DFT results

a-InGaZnO4 cooled at a rate of 3 × 10¹² K/s, O atom (of a hydroxyl; neighbours Ga at 1.86 Å (which has 4 O), Zn at 1.95 Å (2 O); H at 0.993 Å; 0.99 Å from the defect) at interstitial H (charge -1; as a hydroxyl; nearest metals Ga at 2.4 Å, Zn at 2.5 Å, Ga at 2.5 Å, Zn at 2.7 Å and Zn at 2.8 Å)
functional: HSE06 on r2SCAN geometries
remark: such values missed their lab check; a learned potential made the glass; it may ionize in a larger cell; metals trap two of the electrons, and in HSE06 such forms are almost never as stable as charge +1; includes a lasting rearrangement of the glass; the sign means little, as η is near 1
¹⁷O quadrupolar coupling constant C_Q: -5.92 MHz
ηQ: 0.96